Simulation summary

Calculations on the (010) surface of ZrTe2 (C2/m) (5.8 Å film) with optB88-vdW yield a near-Fermi-level density of states (DOS, window half-width ≈ 0.2 eV) of 0.520 states/eV per atom. With DFT (LDA), we obtain for a (010)-oriented AuAg3 surface (C2/m, monoclinic) (7.2 Å film) a near-Fermi-level density of states (DOS, window half-width ≈ 0.2 eV) of 0.283 states/eV per atom.